First-principles data

With DFT (r2SCAN), we obtain for triclinic Mo13V2(113) surface [P-1, No. 2] a specific surface energy of 3.06 J m-2.
With r2SCAN+rVV10, we obtain for orthorhombic InAgTeSe(110) surface [I212121, No. 24] a specific surface energy of 0.41 J m-2.
Calculations on trirutile WNbLiO6(001) surface with DFT (r2SCAN) yield a specific surface energy of 0.30 J m-2.
Calculations on the (11-22) surface of Zr2V3Ru [P63/mmc] with DFT (r2SCAN) yield a specific surface energy of 2.38 J m-2.
Calculations on orthorhombic Sr2SiO4(010) surface [Pnma, No. 62] with DFT (r2SCAN) (remark: may be polar) yield a specific surface energy of 1.66 J m-2.
With DFT (r2SCAN), we obtain for monoclinic SnPtO4(10-1) surface [P2/m, No. 10] a specific surface energy of 1.27 J m-2.
With DFT (r2SCAN), we obtain for tetragonal NdNaO2(105) surface [I41/amd, No. 141] a specific surface energy of 0.89 J m-2.
Calculations on cubic Au7Pd(211) surface [Fm-3m, No. 225] with r2SCAN+rVV10 yield a specific surface energy of 1.48 J m-2.
With DFT (r2SCAN), we obtain for orthorhombic RhTiGe(101) surface [Ima2, No. 46] a specific surface energy of 1.66 J m-2.
With DFT (r2SCAN), we obtain for the (101) surface of MnGaAl2 [I4/mmm] a specific surface energy of 1.19 J m-2.
With r2SCAN+rVV10, we obtain for monoclinic ordered Sn0.5Ge0.5Te(010) surface [Pm, No. 6] a specific surface energy of 0.39 J m-2.
Calculations on orthorhombic RbSnO5As(201) surface [Pna21, No. 33] with DFT (r2SCAN) yield a specific surface energy of 0.90 J m-2.
With DFT-PBEsol, we obtain for the (130) surface of Ti3IrN [Cmcm] a specific surface energy of 2.22 J m-2.
With r2SCAN+rVV10, we obtain for the (001) surface of Rb3Mg2Br7 [I4/mmm] a specific surface energy of 0.15 J m-2.
With r2SCAN+rVV10, we obtain for orthorhombic CaSbF5(100) surface [Cmcm, No. 63] a specific surface energy of 0.55 J m-2.
With DFT (r2SCAN), we obtain for beta-CuSCN(11-20) surface [R3m, No. 160] a specific surface energy of 0.12 J m-2.
Calculations on rhombohedral Cu6PtPd12(32-51) surface [R-3, No. 148] with DFT (r2SCAN) yield a specific surface energy of 1.55 J m-2.
With r2SCAN+rVV10, we obtain for the (11-1) surface of RhSbAs [P21/c] a specific surface energy of 1.51 J m-2.
Calculations on trigonal MoW18Zn17N36(10-11) surface [P-3m1, No. 164] with DFT (r2SCAN) yield a specific surface energy of 1.98 J m-2.
With DFT (r2SCAN), we obtain for trigonal NaKTeO3(11-22) surface [P-3, No. 147] a specific surface energy of 0.27 J m-2.
With DFT (r2SCAN), we obtain for orthorhombic Nb3B4(001) surface [Immm, No. 71] a specific surface energy of 3.21 J m-2.
Calculations on tetragonal TlBC4N4(112) surface [I41/a, No. 88] with r2SCAN+rVV10 yield a specific surface energy of 0.21 J m-2.
Calculations on orthorhombic Mo8Ga15BO48(010) surface [Fmm2, No. 42] with DFT (r2SCAN) (remark: perhaps lowered by a distortion) yield a specific surface energy of 0.68 J m-2.
With r2SCAN+rVV10, we obtain for the (100) surface of CdZnSe2 [P-4m2] a specific surface energy of 0.51 J m-2.
With DFT (r2SCAN), we obtain for the (20-1) surface of K2Bi8Se13 [C2/m] a specific surface energy of 0.27 J m-2.
With DFT-PBEsol, we obtain for the (001) surface of BaCu6As2 [P4/mmm] (another cut) a specific surface energy of 0.92 J m-2.
Calculations on cubic ordered W0.875Mo0.125(211) surface [Im-3m, No. 229] with DFT (r2SCAN) yield a specific surface energy of 3.65 J m-2.
Calculations on the (001) surface of 6-MnP4 [P-1] (no spin) with DFT (r2SCAN) yield a specific surface energy of 1.01 J m-2.
With r2SCAN+rVV10, we obtain for tetragonal YB4(111) surface [P4/mbm, No. 127] a specific surface energy of 2.32 J m-2.
With DFT (r2SCAN), we obtain for triclinic CrCa16Si7O32(100) surface [P1, No. 1] a specific surface energy of 1.02 J m-2.
With DFT (r2SCAN), we obtain for hexagonal CuNaTe(10-13) surface [P63/mmc, No. 194] a specific surface energy of 0.41 J m-2.
With DFT (r2SCAN), we obtain for the (11-1) surface of Y2O2(TeO3) [P21/c] a specific surface energy of 0.75 J m-2.